{"compound": "BaPt", "space_group": "P63/mmc", "method": "r2SCAN+rVV10", "ΔE_f [eV/atom]": -0.85}
{"compound": "SiO2N", "space_group": "I41/amd, tetragonal", "method": "DFT (r2SCAN)", "density [g cm⁻³]": 1.99, "formation energy ΔE_cp relative to the most competing phases [meV per atom]": 13, "cohesive energy E_c [eV/atom]": 6.04}
{"compound": "AgEuAs", "space_group": "P63/mmc, hexagonal", "method": "DFT (PBE)", "calculated E_gap [eV]": 0.00}
{"compound": "Pb2SbF7", "space_group": "Cmcm, orthorhombic", "method": "DFT (PBE)", "magnetization M [μ_B/atom]": 0.00}
{"compound": "half-Heusler ScPtSb", "space_group": "F-43m", "method": "DFT (r2SCAN)", "calculated E_gap [eV]": 0.75}
{"compound": "LiLuSi", "space_group": "P-62m", "method": "DFT (r2SCAN)", "K_0 [GPa]": 69}
{"compound": "Ga2CaSb2O7", "space_group": "R32, rhombohedral", "method": "r2SCAN+rVV10", "ΔE_f [eV/atom]": -2.03}
{"compound": "GaNiCsF6", "space_group": "Imma, orthorhombic", "method": "r2SCAN+U", "largest local moment [Bohr magnetons]": 1.75, "saturation magnetic polarisation J_s [T]": 0.00, "energy advantage of parallel spin alignment over the best alternative arrangement [meV per magnetic atom]": -8}